DFT results

When a single Ti atom adsorbed on a free-standing 2H-MoS2 monolayer at +2% biaxial strain is calculated with r2SCAN+rVV10 (remark: not checked against measurements), the binding energy of the free neutral atom to the sheet (positive if bound) is 3.21 eV.